DFT results

rev-vdW-DF2 run on C, 2D sheet, 2L, parallel orientation, C eclipsing C (remark: doubtful) finished: electron work function = 4.43 eV
DFT-LDA run on TaS2, 2D sheet finished: electron work function = 6.16 eV